First-principles data

We ran DFT-r2SCAN on MgRhCu (Imma) and found that its ωp is 4.89 eV, its RMS Fermi velocity is 4.41 ×10⁵ m/s, its ρ0λ product is 9.78 ×10⁻¹⁶ Ω m², its smallest principal plasma frequency is 4.07 eV, its ωp,max is 5.74 eV and its resistivity–mean free path product along the best axis is 7.80 ×10⁻¹⁶ Ω m².
We ran DFT-r2SCAN on IrAu8 (I4/mmm) and found that its shear modulus μ is 17.1 GPa, its elastic modulus (E) is 49.6 GPa, its Poisson coefficient is 0.45, its density ρ is 19.1 g/cm3, its bulk modulus (K) is 170 GPa and its universal anisotropy index A^U is 1.9.
When Cu2HfSe3 (P21/m) is calculated with DFT-HSE06, the computed electronic band gap is 1.11 eV.
We ran r2SCAN+rVV10 on In2ZrBr2Cl4 (C2/m) and found that its computed electronic band gap is 2.47 eV.